Simulation summary

We ran r2SCAN on CsCdTlP2 (space group C2/m) and found that its density is 5.287 g/cm³, its mean distance to the nearest neighbour is 2.784 Å, its lattice constant a is 14.57 Å, its lattice constant b is 4.362 Å, its lattice constant c is 10.37 Å and its β of the conventional cell is 102.9 °.
When Al7P2As3Sb2 (space group Cm) is calculated with r2SCAN, the density is 3.574 g/cm³, the mean distance to the nearest neighbour is 2.452 Å, the lattice constant a is 29.13 Å, the lattice constant b is 4.072 Å, the lattice constant c is 5.747 Å and the β of the conventional cell is 101.4 °.
We ran HSE06 on Sr2Ca2Sb2Te (space group I4/mmm, No. 139) and found that its density is 3.824 g/cm³, its mean distance to the nearest neighbour is 3.050 Å, its lattice constant a is 5.600 Å, its lattice constant c is 17.35 Å and its mean distance from the Te site to its 4 nearest neighbours is 2.800 Å.
When PbCdSn2TeSe3 (space group C2) is calculated with r2SCAN, the density is 6.799 g/cm³, the mean distance to the nearest neighbour is 2.941 Å, the lattice constant a is 8.611 Å, the lattice constant b is 17.24 Å, the lattice constant c is 7.426 Å and the β of the conventional cell is 125.2 °.
We ran PBEsol on TaRu4Au (space group F-43m, No. 216) and found that its density is 14.37 g/cm³, its mean distance to the nearest neighbour is 2.658 Å, its lattice constant a is 7.124 Å and its mean distance from the Ru site to its 6 nearest neighbours is 2.519 Å.
We ran r2SCAN on Mn5Te4 (space group I4/m, No. 87) (spins alternating (001) planes) and found that its density is 6.040 g/cm³ and its mean distance to the nearest neighbour is 2.814 Å.
We ran r2SCAN on Hf6ZrTiO2 (space group P4/mmm, No. 123) and found that its density is 11.55 g/cm³, its mean distance to the nearest neighbour is 2.413 Å, its lattice constant a is 4.465 Å, its lattice constant c is 8.955 Å and its mean distance from the O site to its 6 nearest neighbours is 2.235 Å.
When RbTlSc2S4 (space group P-6m2, No. 187) is calculated with HSE06, the density is 4.433 g/cm³, the mean distance to the nearest neighbour is 2.767 Å, the lattice constant a is 3.820 Å, the lattice constant c is 15.05 Å and the mean distance from the Tl site to its 6 nearest neighbours is 3.206 Å.
We ran r²SCAN+D3(BJ) on C12H8Br2AgN4 (space group P-1, No. 2) and found that its density is 2.378 g/cm³, its mean distance to the nearest neighbour is 1.288 Å, its lattice constant a is 7.114 Å, its lattice constant b is 7.183 Å, its lattice constant c is 8.047 Å and its mean distance from the Ag site to its 2 nearest neighbours is 2.194 Å.
When TiSn4S4Se6 (space group P3m1, No. 156) is calculated with r²SCAN+D3(BJ), the density is 5.152 g/cm³, the mean distance to the nearest neighbour is 2.617 Å, the lattice constant a is 3.715 Å and the mean distance from the Ti site to its 6 nearest neighbours is 2.541 Å.
In experiments on PbTeO3 (plumbotellurite, α, orthorhombic), the density is 7.2 g/cm³. We ran r2SCAN on PbTeO3 (space group P2_1/c, No. 14) and found that its density is 6.989 g/cm³, its lattice constant a is 6.886 Å, its lattice constant b is 7.546 Å, its lattice constant c is 8.399 Å, its β of the conventional cell is 123.5 ° and its mean distance from the Pb site to its 7 nearest neighbours is 2.702 Å.
We ran r2SCAN on MgZrRuRh (space group P4/nmm, No. 129) and found that its density is 8.207 g/cm³ and its mean distance to the nearest neighbour is 2.748 Å.
We ran r2SCAN on MoCo7 (space group P-6m2, No. 187) (remark: doubtful) and found that its density is 9.478 g/cm³, its mean distance to the nearest neighbour is 2.472 Å, its lattice constant a is 5.019 Å, its lattice constant c is 4.084 Å and its mean distance from the Co site to its 12 nearest neighbours is 2.505 Å.
When Zr4GaSiC2 (space group P-6m2, No. 187) is calculated with r2SCAN, the density is 6.080 g/cm³, the mean distance to the nearest neighbour is 2.456 Å, the lattice constant a is 3.333 Å, the lattice constant c is 13.82 Å and the mean distance from the Si site to its 12 nearest neighbours is 3.092 Å.
When Zr2CrAu (space group P4/mmm) is calculated with r2SCAN, the density is 9.798 g/cm³, the mean distance to the nearest neighbour is 2.834 Å, the lattice constant a is 3.316 Å, the lattice constant c is 6.649 Å and the mean distance from the Cr site to its 8 nearest neighbours is 2.790 Å.
We ran r²SCAN+D3(BJ) on HfZr2PtS8 (space group P2/m, No. 10) and found that its density is 5.260 g/cm³, its mean distance to the nearest neighbour is 2.490 Å, its lattice constant a is 5.820 Å, its lattice constant b is 3.631 Å, its lattice constant c is 12.14 Å and its β of the conventional cell is 90.96 °.